Mg2Ga in P-62m was studied in GGA-PBE, where its formation energy equals -0.1 eV atom⁻¹. In the lab, Mg2Ga (P-62c) shows a formation enthalpy of -35.1 kJ/mol (referred to solid Mg and solid Ga).
GaInCs2F6 in Fm-3m, cubic was studied in r²SCAN, where its V/N equals 19 A^3/atom.
Cr3RuO8H2 in C2/m, monoclinic was studied in r²SCAN, where its formation energy equals -1.8 eV atom⁻¹.
DyMgRhPb in F-43m was studied in r²SCAN (remark: 4f levels left out), where its theoretical Eg^dir equals 0.52 eV.